Computed values

| Crystal | Space group | Case | Functional | Remark | Result |
|---|---|---|---|---|---|
| In2GaAl3Sb6 | P3m1, no. 156 | - | MVS | - | calculated widest gap near the Fermi level 1.266 eV; calculated gap between filled and empty levels 1.266 eV |
| MgZn3W4O16 | P2 | neutral O vacancy (site 1 of 8), 24-atom cell | M08-HX | doubtful | calculated widest gap near the Fermi level 3.878 eV |
| AlGeP | P3m1, no. 156 | lead incorporated on the germanium sublattice (next to 1 Al and 3 Ge), 1 in 8 | HSE06 hybrid DFT | - | calculated widest gap near the Fermi level 0.735 eV; calculated gap between filled and empty levels 0.735 eV |
| WAlO4 | C2/m, no. 12 | gold incorporated on the tungsten sublattice, 1 in 6 | HSE06 hybrid DFT | doubtful | calculated widest gap near the Fermi level 1.647 eV |